1. Sn3Cd3S2Se4 (P-3m1): r²SCAN lowest optical phonon at the zone centre (negative if imaginary) 36.49 cm⁻¹
2. bismuth tantalate (I4_1/amd), on the lattice of BiVO4: HSE06 calculated band gap 3.72 eV; vs expt.: unstrained BiTaO4 (phase not stated): band gap 2.7 eV
3. Cu3BiS2Te2 (Cmm2): PBEsol (remark: without LO-TO splitting) top optical phonon 337 cm-1
4. rock-salt tantalum monoxide, on the lattice of TaC: r2SCAN-L density of states within about 0.2 eV of the Fermi level 0.646 states/eV per atom, mean Fermi velocity 7.840 10⁵ m/s